1. zinc-blende SiGe, H_i–O_i center, an ordered alloy, charge 0, spin 1/2, about Cs symmetry, nucleus: Ge with 3 Si at 2.38 to 2.39 Å and 1 O at 2.60 Å, with the most spin: r2SCAN on HSE06 geometries (remark: this charge is never the stable one; the isotropic part lacks core polarization) a_iso(⁷³Ge) -107 MHz, ⁷³Ge anisotropic hf coupling A_aniso (A∥ = A_iso + 2A_aniso) -22.3 MHz